* triclinic Ga3AlInBi3Sb2 (space group P1): DFT (PBEsol) Γ-point frequency of the computational cell's topmost phonon branch 287.0 1/cm, mixing energy relative to Ga3Al2Bi3Sb2 and Ga3In2Bi3Sb2 in the C2 structure 0.724 meV/atom
* tetragonal TiPtAg (space group P4/nmm): r2SCAN meta-GGA crystal density 11.92 g/cc, average distance from each atom to its closest neighbor 2.681 Å, unit-cell parameter a 3.372 Å, lattice parameter c 8.594 Å, mean bond length between the Ag site and its 14 nearest neighbours 3.000 Å
* cubic AgSnSb (space group F-43m), +0.75% uniaxial strain along [001]: DFT-LDA strain energy per atom 0.044 meV/atom, uniaxial stress σ (positive in tension) 0.237 GPa
* tetragonal Ti2Ir (space group I4/mmm): MACE-MPA-0 (machine-learned potential) ΔEf -0.72 eV per atom
* triclinic ordered Mg0.2Zn0.8Te0.6Se0.4 (space group P1): r2SCAN0 theoretical Eg 3.32 eV
* monoclinic ZnPb3S4 (space group C2/m): PBEsol+U volume 23.1 A^3/atom
* trigonal Mg2EuAs2 (space group P-3m1): r2SCAN meta-GGA average DOS within approximately ±0.2 eV of the Fermi level 0.799 states/eV per atom, spin polarization ratio near the Fermi energy 99.91 %, largest atomic spin magnetic moment 6.913 Bohr magnetons
* orthorhombic InSbSe3 (space group Cmc2_1), +1.5% uniaxial strain along [100]: r2SCAN+D3(BJ) (remark: without LO-TO splitting) highest-frequency Γ mode without LO–TO splitting 223 1/cm
* tetragonal Ti2NbSi2 (space group P4/mbm): DFT (PBEsol) average DOS within approximately ±0.2 eV of the Fermi level 0.463 states/eV per atom, GH 113.8 GPa, E_VRH 279.2 GPa, elastic constant C11 353.7 GPa, elastic constant C12 98.80 GPa, elastic constant C13 104.4 GPa
* chalcopyrite AgGaSe2 (space group I-42d), +2.4% uniaxial strain along [110]: r2SCAN meta-GGA softest optical mode frequency at q = 0 (negative if unstable) 24.12 1/cm
* hexagonal Sc3NiAl3Si2 (space group P-62m): HSE06 hybrid DFT (remark: doubtful: it includes the strain energy of another functional's geometry) ΔEf -0.80 eV per atom
* tetragonal Sc2HfAg (space group P4/mmm): DFT-LDA theoretical Eg 0.00 eV
* monoclinic ordered Hg0.5Zn0.5Se0.5Te0.5 (space group Cc): PET-OMAD-S (machine-learned potential) bulk modulus B0 49 GPa
* TiRhPtIn (space group I-4m2), on the lattice of ScRhPtIn: HSE06 hybrid DFT theoretical Eg 0.00 eV
* tetragonal TaPt (space group P4/nmm), -1.5% biaxial strain in the (100) plane: WC average DOS within approximately ±0.2 eV of the Fermi level 0.479 states/eV per atom, mean Fermi velocity ⟨vF⟩ 5.482 10⁵ m/s
* tetragonal Ti3Zn2Al (space group P4/mmm): DFT (PBEsol) (remark: without LO-TO splitting) highest-frequency Γ mode without LO–TO splitting 319 1/cm